Calculated properties

When a Zn atom (bonded to 5 O; to 4 O without the defect; 2.72 Å from the defect) at an O vacancy holding two H (charge +2; as one H on metal and a hydroxyl; the missing O was bonded to 2 In, 1 Ga and 1 Zn; nearest metals Ga at 1.7 Å, Zn at 2.2 Å, In at 2.3 Å, In at 2.3 Å and In at 3.7 Å) in amorphous InGaZnO4 (cooled at 270 K/ps) is calculated with HSE06 on r2SCAN geometries (remark: such values missed their lab check; a learned potential made the glass), the ⁶⁷Zn C_Q is 24.1 MHz.
When a Zn atom (bonded to 3 O; to 4 O without the defect; 2.44 Å from the defect) at an O vacancy (charge 0; the missing O was bonded to 1 In and 3 Zn; nearest metals Zn at 1.7 Å, Zn at 1.8 Å, In at 2.0 Å, Zn at 2.4 Å and In at 3.3 Å) in indium zinc oxide (amorphous, 1 In per 3 Zn) is calculated with HSE06 on r2SCAN geometries (remark: such values missed their lab check; a learned potential made the glass), the ⁶⁷Zn C_Q is 47.3 MHz.